DFT results

## a-InGaO (In:Ga = 2:1), O atom (of a hydroxyl; neighbours In at 2.19 Å (which has 6 O), In at 2.23 Å (6 O), Ga at 2.24 Å (6 O); H at 0.981 Å; 0.98 Å from the defect) at interstitial H (charge -1; as a hydroxyl; nearest metals Ga at 2.6 Å, In at 2.7 Å, In at 2.7 Å, In at 2.8 Å and Ga at 3.0 Å)
r2SCAN results
remark: not checked against measurements; a learned potential made the glass; it may ionize in a larger cell; metals trap two of the electrons, and in HSE06 such forms are almost never as stable as charge +1; without the cell's charged background, about 0.2 eV higher per unit of positive charge; with the core hole its sign may differ
O 1s BE shift (initial state only) vs. mean O BE of the defect-free film: 0.90 eV
defect-induced initial-state shift in the O 1s binding energy of the same atom: 1.44 eV